Calculated properties

HfO2:Al (12.5 cat%) in the monoclinic P21/c phase with compensating V_O on 3.12% of sites, on a (111) polar-phase template at +2% epitaxial strain, in its own energetically favored orientation, one Hf28Al4O62 quasirandom configuration / GGA-PBEsol (remark: not checked against measurements; the monoclinic phase is strongly distorted) / shortest pseudocubic lattice parameter: 5.051 Å / middle pseudocubic lattice parameter: 5.135 Å / maximum pseudocubic lattice parameter: 5.433 Å